Computed values

Within r²SCAN, SmPS4 (I4_1/acd, #142) is found to have an electron DOS effective mass of 4.2 m_0, a NC (300 K) of 2.1e+20 cm⁻³, an energy offset of the second conduction band from the first of 0.00 eV, an effective mass of a hole (m*h) of 1.9 m_0, a hole DOS effective mass of 2.8 m_0 and a 300 K effective density of valence-band states NV of 1.2e+20 cm⁻³. MoMg3O6 (R3, #146) was studied in r²SCAN, where its electron DOS effective mass equals 6.4 m_0, its NC (300 K) equals 4.1e+20 cm⁻³, its energy offset of the second conduction band from the first equals 0.18 eV, its effective mass of a hole (m*h) equals 3.6 m_0, its hole DOS effective mass equals 5.2 m_0 and its 300 K effective density of valence-band states NV equals 3e+20 cm⁻³. Within r²SCAN+rVV10, GdFeO3-type ZrBaS3 is found to have an electron DOS effective mass of 0.52 m_0, a NC (300 K) of 9.5e+18 cm⁻³, an energy offset of the second conduction band from the first of 0.02 eV, an effective mass of a hole (m*h) of 1.7 m_0, a hole DOS effective mass of 3.4 m_0 and a 300 K effective density of valence-band states NV of 1.6e+20 cm⁻³. CoVGe (F-43m, #216) was studied in r²SCAN, where its electron DOS effective mass equals 1.2 m_0, its NC (300 K) equals 3.2e+19 cm⁻³, its energy offset of the second conduction band from the first equals 0.27 eV, its effective mass of a hole (m*h) equals 1.5 m_0, its hole DOS effective mass equals 6.4 m_0 and its 300 K effective density of valence-band states NV equals 4.1e+20 cm⁻³. Pt2NiRb2Se4 (Fmmm, #69) was studied in r²SCAN+rVV10, where its electron DOS effective mass equals 1.4 m_0, its NC (300 K) equals 3.9e+19 cm⁻³, its energy offset of the second conduction band from the first equals 0.65 eV, its effective mass of a hole (m*h) equals 1.0 m_0, its hole DOS effective mass equals 0.99 m_0 and its 300 K effective density of valence-band states NV equals 2.5e+19 cm⁻³. Within r²SCAN+U+rVV10, Mn2CaI6 (P-31m, #162) is found to have an electron DOS effective mass of 5.1 m_0, a NC (300 K) of 2.9e+20 cm⁻³, a spacing of the two lowest conduction bands in the spin channel of the CBM of 0.00 eV, an effective mass of a hole (m*h) of 3.3 m_0, a hole DOS effective mass of 9.9 m_0 and a 300 K effective density of valence-band states NV of 7.8e+20 cm⁻³. RhNaRb2F6 (Fm-3m, #225) was studied in r²SCAN, where its electron DOS effective mass equals 4.8 m_0, its NC (300 K) equals 2.7e+20 cm⁻³, its energy offset of the second conduction band from the first equals 0.27 eV, its effective mass of a hole (m*h) equals 13 m_0, its hole DOS effective mass equals 32 m_0 and its 300 K effective density of valence-band states NV equals 4.6e+21 cm⁻³. Within r²SCAN, AlCo2Ta2Sb (I-42d, #122) is found to have an electron DOS effective mass of 2.1 m_0, a NC (300 K) of 7.7e+19 cm⁻³, an energy offset of the second conduction band from the first of 0.00 eV, an effective mass of a hole (m*h) of 0.82 m_0, a hole DOS effective mass of 1.4 m_0 and a 300 K effective density of valence-band states NV of 4.3e+19 cm⁻³.